DFT results

At the r2SCAN+rVV10 level, HF adsorbed on fluorinated anatase TiO2(001), with 4.7 terminal F per nm² (intact molecule, surface coverage 0.78 nm^-2) (remark: the real surface's reconstruction is left out) shows a shortest adsorbate–surface F–Ti distance of 2.11 Å, a shortest hydrogen bond (F-H···F), adsorbate H to acceptor of 1.50 Å and a largest Δr(F–H) upon adsorption of 0.071 Å.